Computed values

Formula & Functional & Remark & pKa (25 °C) \\
\hline
reaction [Ge(OH)₃(H₂O)₂]⁺ ⇌ [Ge(OH)₄] + H₂O + H⁺ in aqueous solution & ωB97M-V/C-PCM//B3LYP-D4 with no outer waters and a literature proton hydration energy & the same calculation in ωB97M-V/SMD missed its lab check & -14.4 \\